Crystal  Space group  Functional  Remark  Effective mass of electrons [m_0]
monoclinic Hf$_{2}$SnS$_{2}$Se$_{4}$  Cm  r²SCAN+D3(BJ)  doubtful  0.62
orthorhombic Ti$_{2}$SnO$_{6}$  C222  GGA-PBE  -  1.57